DFT results

Mg₂CdZnO₄ in Pm by DFT (PBEsol) → VRH shear modulus G 34.63 GPa, VRH Young's modulus 94.85 GPa, Hill-averaged Poisson ratio 0.369
cuprostibite (Cu₂Sb), neutral Cu vacancy defect (9-fold site), 24 atoms/cell by DFT (PBE) → mean radial displacement of the defect's first coordination shell (positive outward) -0.032 Å, maximum host-atom displacement Δr_max 0.079 Å
bct In, substitutional Ga atom, doped with 3.7% gallium by DFT (PBE) → average DOS within approximately ±0.4 eV of the Fermi level 0.462 states/eV per atom
LaCuAl3, (100) film, about 8 Å thick, with Co for the outermost Cu by optB86b-vdW → E_vac − EF 4.02 eV
K₃PtO₂(100) slab in P4₂/mnm, t_film = 9.4 Å by DFT (PBE) → ⟨dNN⟩ 2.259 Å, height difference between the highest and lowest nuclei in the film 8.041 Å, shortest nearest-neighbor distance 1.897 Å
AuCu₃Sn₄ in P3̄m1 by SevenNet-l3i5 (machine-learned potential) → frequency of the lowest Γ-point optical mode (negative values denote imaginary frequencies) 47.41 cm-1
Li₆SbBi in R3̄m, Bi-site Sn, -0.5% (0001) biaxial strain ({111} of the parent cubic lattice), 1 out of 4 replaced by DFT (PBE) (remark: doubtful: it includes the strain energy of another functional's geometry) → substitution energy E_sub 0.69 eV
HgZn₂S₂Se in P3m1, Hg-site Au (next to 1 S and 3 Se), 1 of 6 replaced by DFT (PBE) → unit-cell edge length a 3.968 Å, c-axis lattice parameter 20.27 Å, mean dopant-site bond length (CN = 4) 2.562 Å, change in cell volume per atom -1.581 %
Pb₃SSeTe in I4mm by DFT (PBEsol) → unit-cell edge length a 4.364 Å, c-axis lattice parameter 18.53 Å, ρ 8.095 g cm⁻³, ⟨dNN⟩ 2.944 Å, shortest nearest-neighbor distance 2.863 Å
VReSi₄, slab cut parallel to the (100) plane, t_film ≈ 8 Å, surface ∥ parent {001}_tet, Sn replacing the outermost Si by vdW-DF-cx → E_vac − EF 4.62 eV
Hf2TiC2O in I4/mmm, (110) surface, 9.1 Å film by WC → E_vac − EF 3.04 eV
Mg2SnO4 in Pbam by DFT (PBE) → formation enthalpy -2.21 eV/atom